a mean-field microkinetic model on optB88-vdW//rev-vdW-DF2 (worse than guessing on published processes) gives thermal ALD of MoSi2 on Mo/Si-terminated tetragonal MoSi2(110) from Mo(N(CH3)2)4, then SiH3Cl (doses: 10 Pa for 2 s then 100 Pa for 10 s, with 5 s purges) (remark: this model missed its lab check; growth from the precursor alone may be false; the model has no sink for the precursor's carbon, so any that stays limits growth; some by-products' volatility is assumed; saturation is unsure, as dense layers rebuild the surface; no growth of MoSi2, with solid SiC favoured; that may be false, as this functional puts deposition too far uphill) a net Mo gain per ALD cycle at a substrate temperature of 100 °C of 0.00 atoms/nm² and a net Si gain per ALD cycle at a substrate temperature of 100 °C of 0.00 atoms/nm².